compound	case	functional	remark	result
•N≡Ga3 center near the SiO2 interface with polar GaN surfaces	0.8 Å into the GaN from interface 2, the N face, (000-1), of GaN against SiO2, total charge 0, reaction: N• + H2 → N-H + H	HISS	one path at one site in one model; the reactants have a lower arrangement; not checked against measurements	initial-state energy relative to the isolated neutral dangling bond and gas-phase H2 0.58 eV
C DB with three Si nearest neighbours near the interface of SiO2/4H-SiC, polar faces	0.8 Å into the 4H-SiC from interface 2, the C face, (000-1), of 4H-SiC against SiO2, total charge 0, reaction: C• + H2 → C-H + H	RPBE	one path at one site in one model; the same calculation in HSE06 missed its lab check	initial-state energy relative to the isolated neutral dangling bond and gas-phase H2 0.19 eV; transition-state energy relative to the isolated neutral dangling bond and gas-phase H2 0.98 eV; EFS relative to neutral DB + H2(g) 0.52 eV; reaction energy referenced to isolated reactants, with the products fully separated 0.38 eV
near-interface Si dangling bond with three O back-bonds at SiO2/Si(001)	3.1 Å into the amorphous SiO2 from interface 1, total charge 0, reaction: Si• + H2 → Si-H + H	LC-ωPBE	one path at one site in one model; the same calculation in HSE06 missed its lab check	initial-state energy relative to the isolated neutral dangling bond and gas-phase H2 0.01 eV; transition-state energy relative to the isolated neutral dangling bond and gas-phase H2 0.54 eV; reaction energy referenced to isolated reactants, with the products fully separated 0.21 eV
SiO2 on Si0.75Ge0.25(001) with the in-plane lattice parameter of the Si0.75Ge0.25 fixed to that of Si	Si dangling bond (backed by two Si and one Ge, a centre of the Pb family) near the interface, 0.9 Å into the Si0.75Ge0.25 from interface 1, total charge 0, reaction: Si• + H2 → Si-H + H	HSE06 hybrid DFT	one path at one site in one model; the released atom ends up bonded, not free; this method missed its lab check	initial-state energy relative to the isolated neutral dangling bond and gas-phase H2 0.13 eV; transition-state energy relative to the isolated neutral dangling bond and gas-phase H2 1.25 eV; reaction energy referenced to isolated reactants, with the products fully separated 1.09 eV
Ga DB backed by three N atoms near the interface of Si3N4 with the polar faces of Al0.25Ga0.75N	0.6 Å into the Al0.25Ga0.75N from interface 1, the metal face, (0001), of Al0.25Ga0.75N against Si3N4, total charge 0, reaction: Ga• + H2 → Ga-H + H	HSE06 hybrid DFT	one path at one site in one model; the released atom ends up bonded, not free; an end point may not be fully relaxed; the path dips below its start; not checked against measurements	initial-state energy relative to the isolated neutral dangling bond and gas-phase H2 0.78 eV
germanium dangling bond with two O back-bonds and one Ge back-bond near the GeO2/Ge(001) interface (model no. 2)	1.1 Å into the amorphous GeO2 from interface 1, total charge 0, reaction: Ge• + H2 → Ge-H + H	r²SCAN+rVV10	one path at one site in one model; not checked against measurements	initial-state energy relative to the isolated neutral dangling bond and gas-phase H2 -0.05 eV; transition-state energy relative to the isolated neutral dangling bond and gas-phase H2 1.27 eV; reaction energy referenced to isolated reactants, with the products fully separated 1.40 eV
an N dangling bond (backed by three Ga) near the interface of Si3N4 on the polar faces of GaN	0.9 Å into the GaN from interface 2, the N face, (000-1), of GaN against Si3N4, total charge 0, reaction: N• + H2 → N-H + H	LC-ωPBE	one path at one site in one model; the released atom ends up bonded, not free; the start is hardly a minimum; not checked against measurements	initial-state energy relative to the isolated neutral dangling bond and gas-phase H2 0.77 eV
SiO2 on Si0.5Ge0.5(001) with the in-plane lattice parameter of the Si0.5Ge0.5 fixed to that of Si	Si dangling bond (backed by two Si and one Ge, a centre of the Pb family) near the interface, 0.9 Å into the Si0.5Ge0.5 from interface 1, total charge 0, reaction: Si• + H2 → Si-H + H	HSE06 hybrid DFT	one path at one site in one model; the released atom ends up bonded, not free; the reactants have a lower arrangement; this method missed its lab check	initial-state energy relative to the isolated neutral dangling bond and gas-phase H2 0.13 eV